First-principles data

Crystal, Symmetry, experiment, Theory, E_f [eV per atom]
Zr4BaN6, P21/m, -, r2SCAN meta-GGA, -1.75
BaSi2, P6/mmm, BaSi2 (Pnma): formation enthalpy = -36.6 kcal/mol (298 K), r2SCAN meta-GGA, -0.39
Hf11Sc15N27, P3m1, -, r2SCAN+rVV10, -2.16
Fe2Mn2Sr6O13, P4/mmm, -, r2SCAN meta-GGA, -2.61
CaAs2O6, Pbcn, -, HSE06 hybrid DFT, -1.76
Zr5ScN4, C2/m, -, r2SCAN meta-GGA, -1.60
Ru2V, Pnma, -, r2SCAN meta-GGA, -0.22
K3SbO, P-1, -, r2SCAN+rVV10, -1.08